| crystal | functional | energy relative to the R3m structure [meV/atom] |
|---|---|---|
| 3C-silicon carbide | WC | -0.63 |